First-principles data

compound, symmetry, functional, remark, result, expt.
Hf4GaSi3, Pmm2, r2SCAN, -, Bader partial charge averaged over Hf sites 1.35 e; Bader partial charge averaged over Ga sites -1.17 e; Bader partial charge averaged over Si sites -1.41 e, -
Cs2NaTlSb2, Ibam, r²SCAN+rVV10, -, energy separation ΔE to the next valence band 0.11 eV, -
Ca2Pt4InGa3, P-4m2, r2SCAN, -, ω_p 3.98 eV; r.m.s. Fermi speed 5.06 ×10⁵ m/s; bulk resistivity × electron mean free path 16.9 ×10⁻¹⁶ Ω m²; plasma frequency along the direction where it is lowest 3.47 eV; maximum plasma energy ħω_p 4.22 eV; product of bulk resistivity and mean free path (ρ_0λ) along the optimal axis 14.6 ×10⁻¹⁶ Ω m², -
MnGe3Br8, R-3m, r²SCAN+U+rVV10, -, C11 48.4 GPa; C12 15.6 GPa; C13 10.0 GPa; C33 23.9 GPa; C44 6.0 GPa; C14 0.7 GPa, -
ordered Zr0.5Ti0.5Bi2, I422, r²SCAN+rVV10, -, cell volume per atom 25.2 Å³ per atom, -
Rb3NaPu2Se6, C2/m, r²SCAN+rVV10, -, magnitude of m_s(Pu) with SOC 3.98 μB, -
Mg4Pd, I41/a, r2SCAN, -, palladium 4d occupation number per atom 9.7; Pd 4d-band center vs. E_F (occupied states) -3.51 eV, -
NbPd3Se4, P-43m, r²SCAN+rVV10, -, interband part of Im ε(ω) at a photon energy of 3 eV 5.6; interband part of Im ε(ω) at a photon energy of 5 eV 4.5, -
Cu2Ag3Zn4, C2/m, r2SCAN, -, (ρλ)_max (worst transport axis) 13.4 ×10⁻¹⁶ Ω m², -
VNi2Al5, I4/mmm, r2SCAN, -, ω_p 3.81 eV; r.m.s. Fermi speed 4.53 ×10⁵ m/s; bulk resistivity × electron mean free path 16.4 ×10⁻¹⁶ Ω m²; plasma frequency along the direction where it is lowest 2.82 eV; maximum plasma energy ħω_p 4.21 eV; product of bulk resistivity and mean free path (ρ_0λ) along the optimal axis 13.7 ×10⁻¹⁶ Ω m², -
rubidium calcium bromide (RbCaBr3), Pnma, r²SCAN+rVV10, -, ΔH_f -2.21 eV per atom, -
HgTl2Pb2, I4/mmm, r2SCAN, -, reflectance at a wavelength of 450 nm 74 %; reflectance at a wavelength of 550 nm 76 %; reflectance at a wavelength of 633 nm 76 %; reflectance at a wavelength of 650 nm 76 %, -
Rb2TlInF6, Fm-3m, HSE06, -, calculated smallest direct gap 5.40 eV; calculated band gap with SOC 4.79 eV; calculated minimum vertical band gap in the presence of SOC 5.30 eV, -
Ru4ZnAl5, P4/mmm, r2SCAN, -, color coordinate L* 72; color coordinate a* 0.00; CIE 1976 b* coordinate 4; chroma in the CIE L*a*b* colour space 4, -
BaEu2Si3O10, P21/m, r2SCAN, -, ΔH_f -3.20 eV per atom, -
Sc6MgZn5, Immm, r2SCAN, -, bare conduction-electron plasma energy E_p 3.47 eV; minimum unscreened plasma energy over polarizations 3.30 eV; lowest bulk plasmon energy 13.09 eV; fraction of incident sunlight absorbed by an opaque specimen 47 %; T_vis of a 10 nm film 28 %; hyperbolic spectral bandwidth Δ(ħω) 0.00 eV, -
NiAlCr4S8, F-43m, r²SCAN+SOC, -, orbital moment of Ni for c-axis magnetisation 0.087 μB; orbital moment of Cr for c-axis magnetisation -0.018 μB; orbital contribution to the Ni magnetic moment with spins oriented along the a axis 0.044 μB; orbital contribution to the Cr magnetic moment with spins oriented along the a axis -0.016 μB, -
In2Ga9Sn, P4/mmm, r2SCAN, -, DOS at the Fermi level (SOC included) 0.39 per eV per atom, -
Ca6GaN5, P63/mcm, r2SCAN, -, hydrostatic pressure coefficient of the energy gap -10.5 meV/GPa; calculated band gap volume deformation potential 0.83 eV; calculated hydrostatic deformation potential of the lowest direct gap (dE/d ln V) 1.26 eV; hydrostatic bulk modulus 78.6 GPa, -
NbVCo6, R3m, r2SCAN, -, minimum V–Co interatomic distance 2.41 Å; NN Co–Co separation 2.43 Å; minimum Nb–Co interatomic distance 2.51 Å, -
LBO (lithium triborate), -, HSE06, -, calculated smallest direct gap 8.35 eV; calculated band gap with SOC 8.35 eV, "band gap = 7.78 eV (298 K, direct), band gap = 7.75 eV (298 K, direct)"
La2Ag3Zn, Pmm2, r2SCAN, "metallic, and in good metals electrons carry most of the heat", Pugh ratio (K/G) 3.08; speed of longitudinal sound waves 3.33 km s⁻¹; transverse speed of sound 1.59 km s⁻¹; v_m 1.78 km s⁻¹; Debye temperature θ_D 184 K; minimum lattice thermal conductivity κ_min 0.43 W/mK, -
La7Co2In3, Cmmm, r2SCAN, -, cell volume per atom 29.9 Å³ per atom, -
NaLiS, P4/nmm, r²SCAN shifted to the HSE06 gap, -, photon energy at which the direct absorption coefficient reaches 1 μm⁻¹ 4.24 eV; calculated absorption onset energy minus bandgap 0.03 eV; photon energy at which the direct absorption coefficient reaches 10 μm⁻¹ 5.01 eV; direct-transition absorption coefficient α(589 nm) 0.00 per μm; ideal solar cell efficiency for a 0.5 μm thick absorber with direct absorption only 0.0 %, -